Computed values

Al3O4 in C2/c, monoclinic by r2SCAN -> net magnetic moment μ 0.00 Bohr magnetons per atom
SeBr2 in P42/mnm, tetragonal by r2SCAN -> net magnetic moment μ 0.00 Bohr magnetons per atom
CuSc2O3(TeO3) in P21/c by r2SCAN -> net magnetic moment μ 0.00 Bohr magnetons per atom
Cr2WN3 in P63/mmc by r2SCAN -> net magnetic moment μ 0.00 Bohr magnetons per atom
Ni2Rh2Zn in I4/mmm, tetragonal by r2SCAN (remark: the magnetic order is undecided) -> net magnetic moment μ 0.58 Bohr magnetons per atom
NaAl(CO3)2·10H2O in P-1, triclinic by r²SCAN+rVV10 -> net magnetic moment μ 0.00 Bohr magnetons per atom
ZrMo2N4 in P-31m, trigonal by r2SCAN -> net magnetic moment μ 0.00 Bohr magnetons per atom
Bi2Te3-type In2Te3 by r²SCAN+rVV10 -> net magnetic moment μ 0.00 Bohr magnetons per atom
Mn4Fe3 in I4/mmm, tetragonal by r2SCAN -> net magnetic moment μ 0.44 Bohr magnetons per atom
MgZnBeO3 in Cmc21, orthorhombic by r2SCAN -> net magnetic moment μ 0.00 Bohr magnetons per atom
EuCuO2 in R-3m, rhombohedral by r2SCAN (remark: the magnetic order is undecided) -> net magnetic moment μ 1.50 Bohr magnetons per atom
LiSmO2 in Pnma, orthorhombic by r²SCANh (remark: 4f moments left out) -> net magnetic moment μ 0.00 Bohr magnetons per atom
CeYPaO6 in Imm2 by r2SCAN -> net magnetic moment μ 0.00 Bohr magnetons per atom
Si3B4 in Pm, monoclinic by r2SCAN -> net magnetic moment μ 0.00 Bohr magnetons per atom
Pd2SnS12 in P-1, triclinic by r²SCAN+rVV10 -> net magnetic moment μ 0.00 Bohr magnetons per atom
Ge2MoN4 in R3m, rhombohedral by r2SCAN -> net magnetic moment μ 0.00 Bohr magnetons per atom
BaTi2Se5 in I4/mmm, tetragonal by r2SCAN (remark: the magnetic order is undecided) -> net magnetic moment μ 0.07 Bohr magnetons per atom
BaRhO3 in Pnma, orthorhombic by PBEsol -> net magnetic moment μ 0.00 Bohr magnetons per atom
Ga2Te in C2/m, monoclinic by r²SCAN+rVV10 -> net magnetic moment μ 0.00 Bohr magnetons per atom
Ba2Mg3O5 in Pmmn by r2SCAN -> net magnetic moment μ 0.00 Bohr magnetons per atom
TiO2 in P63/mmc, hexagonal by r²SCAN+rVV10 -> net magnetic moment μ 0.00 Bohr magnetons per atom
WN in P63/mmc by r2SCAN -> net magnetic moment μ 0.00 Bohr magnetons per atom
Mn4Pd in I4/m, tetragonal by r2SCAN -> net magnetic moment μ 0.00 Bohr magnetons per atom
beta-B2O3 by r²SCAN0 -> net magnetic moment μ 0.00 Bohr magnetons per atom